DD-r2SCANH with spin-orbit coupling gives indium vanadate-I an excess of the least direct gap over the band gap by DD-r2SCANH of 0.12 eV.
r2SCAN predicts that InCrTeO6 (P321) has an energy of formation of -1.73 eV per atom.
Boltzmann equation in r2SCAN gives Ruddlesden-Popper barium orthostannate (I4/mmm) a share of the lattice thermal conductivity that is tunnelling between modes at 300 K by the Boltzmann equation in r2SCAN of 3.49 %, a ratio of the best direction's lattice thermal conductivity to the worst's at 300 K by the Boltzmann equation in r2SCAN of 1.34, a lattice thermal conductivity in its worst direction at 300 K by the Boltzmann equation in r2SCAN of 5.01 W/(m K), a mean width of the phonons, as a share of their frequency, at 300 K by the Boltzmann equation in r2SCAN of 2.33 % and a mean lattice thermal conductivity at 300 K by the Boltzmann equation in r2SCAN of 6.13 W/(m K).
r2SCAN+U predicts that Nd3FeO6 (Cmc21) has a shear modulus of 55 GPa and a Young's modulus of 146 GPa.